Computed values

TiO$_2$ in the rutile structure with Al on 4 of the Ti sites and vacancies on 2 of the O sites in 8 formula units, stress-free P1 phase, most stable arrangement tested, ideal rutile frame with a ≤ b, single-domain state at fixed strain and 0 K
functional: PBEsol
remark: the same calculation in r2SCAN+rVV10 missed its lab check; the rutile cell is probably only metastable; undoped rutile TiO2 comes out much too soft
b-axis large-signal dielectric constant κ for a ±1 MV/cm field swing: 27.5
polarisation response to a 1 MV/cm field along b, in the less polarisable sense: 2.32 μC/cm²
charged energy density for a b-axis field of 1 MV/cm with the dielectrically stiffer polarity: 1.16 J/cm³
P(1 MV/cm) − P(0) along the softer sense of b: 2.38 μC/cm²
energy-storage density W at E = 1 MV/cm (E ∥ b, softer polarity): 1.20 J/cm³

(110) 180° domain wall in orthorhombic Pca21 ZrO$_2$, with the tetragonal pattern reversed and the polar layers in register
functional: HSE06 on r2SCAN+rVV10 geometries
remark: not checked against measurements
computed energy gap (of a single domain, on the supercell's k-mesh): 5.57 eV
computed energy gap (with the walls, on the supercell's k-mesh): 5.55 eV
valence band maximum referenced to the monodomain VBM: -0.02 eV
conduction band edge relative to a single domain's: -0.04 eV

gaseous NiCl2(NMe3), name: dichloro(trimethylamine)nickel
functional: binary-encounter-Bethe (BEB) theory on Hartree-Fock orbitals with an ωB97M-V threshold
remark: not checked against measurements; its ionization threshold is unsure; Hartree-Fock's electronic state may differ from DFT's
σ$_{max}$ (total electron-impact ionization): 18.6 Å²
E(σ$_{max}$) for electron-impact ionization: 78 eV

3C-SiC (F-43m) with Ge on 1.56% of the C sites (7.6×10²⁰ cm⁻³), periodic array of neutral dopants, at the undoped r2SCAN lattice, no spin-orbit coupling
functional: LAK on r2SCAN geometries
remark: not checked against measurements
conduction band velocity normalized to the undoped band's at the level one electron per dopant would reach (corrected for the dopant array's band folding): 1
unfolded conduction-band spectral weight at the Fermi level expected for one electron per dopant: 95 %
Ge character of the CB (at E$_F$ for 1 e⁻ per dopant): 1.5 %
replaced-atom character of the undoped conduction band at the energy corresponding to a filling of one electron per dopant: 0.4 %